α-cristobalite SiO2(101) with 4.9 single silanols per nm², N atom (in a molecule with no bond to the surface; bonded to N and C; accepting an H bond from O) of intact adsorbed benzotriazole, coverage 0.61 per nm² by r2SCAN ΔSCF on r2SCAN+rVV10 geometries (remark: not checked against measurements) => core-level N 1s binding-energy shift (relative to N bonded to N and C in gaseous benzotriazole) 0.30 eV, initial-state part of the N 1s shift (relative to N bonded to N and C in gaseous benzotriazole) 1.10 eV, final-state (screening) part of the N 1s shift (relative to N bonded to N and C in gaseous benzotriazole) -0.80 eV